Simulation summary

| formula | space group | case | theory | remark | result |
|---|---|---|---|---|---|
| Ca2CuO3 | Immm, #71 | P substituting for Cu, substitution level 1/5 | HSE | - | substitution energy -2.75 eV |
| Co2Ge3 | - | (010) film, about 10 Å thick, with Al for the outermost Ge | vdW-DF3-opt1 | - | work function 4.63 eV |
| Ta2WVS8 | P-6m2, #187 | - | LDA | doubtful | density of states within about 0.4 eV of the Fermi energy 0.519 states/eV per atom |
| Hf4C2AsTe | P-6m2 | - | r2SCAN+SOC | - | density of states within about 0.4 eV of the Fermi energy 0.294 states/eV per atom |